First-principles data

compound  symmetry  functional  reflectance (450 nm) [%]  reflectance (550 nm) [%]  reflectance (633 nm) [%]  reflectance (650 nm) [%]
Ti3Al5  P4/mmm  r2SCAN  50  52  56  56